Calculated properties

| Crystal | Space group | System | Theory | Remark | Result |
|---|---|---|---|---|---|
| ScCoH3 | Cmcm | - | r²SCAN | - | density of states within about 0.2 eV of the Fermi level 0.194 states/eV per atom; shear modulus (Hill average) 80.30 GPa; Young's modulus (Hill average) 198.8 GPa; Poisson's ratio (Hill average) 0.238; longitudinal speed of sound in a polycrystal 7.102 km/s; transverse speed of sound in a polycrystal 4.166 km/s |
| RuTa | Cmmm, #65 | - | HSE06 | - | density of states within about 0.2 eV of the Fermi level 0.644 states/eV per atom; mean Fermi velocity 5.329 10⁵ m/s |
| Ta4W3 | Cm | - | PBEsol | - | density of states within about 0.2 eV of the Fermi level 0.765 states/eV per atom; shear modulus (Hill average) 86.61 GPa; Young's modulus (Hill average) 233.0 GPa; Poisson's ratio (Hill average) 0.345; longitudinal speed of sound in a polycrystal 4.498 km/s; transverse speed of sound in a polycrystal 2.186 km/s |
| Ba2Ga3Si | P-6m2 | (11-20) surface, 4.3 Å film | r²SCAN | - | density of states within about 0.2 eV of the Fermi level 0.725 states/eV per atom |
| MnTa2W | P4/mmm, #123 | - | HSE06 | - | density of states within about 0.2 eV of the Fermi level 0.456 states/eV per atom; mean Fermi velocity 5.940 10⁵ m/s |
| Ta4AuC2As | P-6m2 | (11-20) surface, 6.5 Å film | HSE06 | - | density of states within about 0.2 eV of the Fermi level 0.406 states/eV per atom |
| Cs2NaTiBr6 | Fm-3m | - | r²SCAN | doubtful: the run may have ended in a false, metastable or unconverged electronic or spin state | density of states within about 0.2 eV of the Fermi level 0.758 states/eV per atom; spin polarisation near the Fermi level 100 % |
| AlCaPt | - | (10-10) thin film, thickness: approx. 12 Å, indexing: ordered cell, substitution: Mg for outermost Ca | N12 | doubtful | density of states within about 0.2 eV of the Fermi level 0.452 states/eV per atom |